1. CoAl (cobalt aluminide) (Pm-3m, No. 221), isolated [100] wire in vacuum, 2.11 nm in diameter,, 88 atoms per unit cell, composition Al44Co44, T = 300 K, transport along the wire axis: DFT (PBEsol) (remark: not checked against measurements; another spin state competes) ballistic conductance 24.5 G₀, ballistic conductance per cross-sectional area 0.540 ×10¹⁵ S/m², ratio to the bulk's ballistic conductance per area 1.11, ratio to the bulk's conductivity (at the same constant relaxation time) 0.704, share of the ballistic conductance in the majority spin channel 54 %
2. Al3Ru2 (I4/mmm, No. 139), isolated [110] wire in vacuum, 1.09 nm in diameter,, 30 atoms per unit cell, composition Al18Ru12, T = 300 K, transport along the wire axis: RPBE on rescaled r2SCAN geometries (remark: not checked against measurements; functionals differ widely on its moments; its moments gain little, and may vanish with more k-points) ballistic conductance 4.97 G₀, ballistic conductance per cross-sectional area 0.403 ×10¹⁵ S/m², ratio to the bulk's ballistic conductance per area 0.805, ratio to the bulk's conductivity (at the same constant relaxation time) 0.368
3. IrAl3 (P63/mmc, No. 194), isolated [0001] wire in vacuum, 0.98 nm in diameter,, 38 atoms per unit cell, composition Al28Ir10, T = 300 K, transport along the wire axis: PBEsol on rescaled r2SCAN geometries (remark: not checked against measurements; partly reconstructed from the ideal cut; run without spin, though it may be magnetic) ballistic conductance 4.84 G₀, ballistic conductance per cross-sectional area 0.501 ×10¹⁵ S/m², ratio to the bulk's ballistic conductance per area 1.28, ratio to the bulk's conductivity (at the same constant relaxation time) 0.880